Computed values

Formula & Case & Theory & Hirshfeld charge on the W atom [e] & Least positive Hirshfeld charge on one carbonyl ligand [e] & Most positive Hirshfeld charge on one carbonyl ligand [e] & Hirshfeld charge on the trimethylphosphine ligand [e] & Hirshfeld spin population on the W atom & Lowest Hirshfeld spin population on one carbonyl ligand \\
\hline
gaseous W(CO)4(PMe3)⁺ & doublet, cation of: tetracarbonyl(trimethylphosphine)tungsten & ωB97X-D3(BJ) & 0.24 & 0.05 & 0.12 & 0.48 & 0.66 & 0.00 \\